r2SCAN predicts that Ba<sub>4</sub>La<sub>4</sub>SbAs<sub>3</sub> (space group Amm2) has a transverse speed of sound in a polycrystal of 1.740 km/s and an elastic Debye temperature of 177.0 K.
MACE-MPA-0 (machine-learned potential) predicts that Ca8PdAu5Zn2 (space group Fmm2) has a transverse speed of sound in a polycrystal of 1.744 km/s and an elastic Debye temperature of 196.5 K.
MACE-MPA-0 (machine-learned potential) gives NaLiMnBr<sub>2</sub>Cl<sub>2</sub> (space group Pm) a transverse speed of sound in a polycrystal of 1.781 km/s and an elastic Debye temperature of 201.7 K.
r2SCAN predicts that Rb<sub>2</sub>AlGaSe<sub>3</sub>S (space group P1) has a transverse speed of sound in a polycrystal of 1.484 km/s and an elastic Debye temperature of 156.3 K.
SevenNet-l3i5 (machine-learned potential) predicts that Zr4TaNb4V3N4 (space group I4mm) has a transverse speed of sound in a polycrystal of 2.796 km/s and an elastic Debye temperature of 381.1 K.
MACE-MPA-0 (machine-learned potential) predicts that SrMg<sub>6</sub>AlIn intermetallic (space group P4mm) has a transverse speed of sound in a polycrystal of 2.429 km/s and an elastic Debye temperature of 275.8 K.
PET-OMAD-S (machine-learned potential) predicts that Nb<sub>2</sub>WSi<sub>3</sub>Ge<sub>3</sub> (space group C2) has a transverse speed of sound in a polycrystal of 3.722 km/s and an elastic Debye temperature of 499.9 K.
PET-OMAD-S (machine-learned potential) gives the molybdenum tungsten osmium telluride MoWOsTe<sub>4</sub> (space group P-1) a transverse speed of sound in a polycrystal of 1.546 km/s and an elastic Debye temperature of 176.2 K.
PET-OMat-S (machine-learned potential) predicts that Co8LiZn3Ge4 (space group I4/mmm) has a transverse speed of sound in a polycrystal of 2.775 km/s and an elastic Debye temperature of 405.2 K.
PET-OMat-S (machine-learned potential) gives LaY2Mn4Sn4 (space group Immm) a transverse speed of sound in a polycrystal of 2.310 km/s and an elastic Debye temperature of 269.0 K.
PBEsol gives B<sub>3</sub>AlNAs<sub>2</sub>P (space group Amm2) a transverse speed of sound in a polycrystal of 5.053 km/s and an elastic Debye temperature of 714.2 K.
SevenNet-l3i5+D3(BJ) (machine-learned potential) predicts that the gadolinium yttrium scandium oxide GdY<sub>3</sub>Sc<sub>4</sub>O<sub>12</sub> (space group Pm) has a transverse speed of sound in a polycrystal of 3.772 km/s and an elastic Debye temperature of 542.4 K.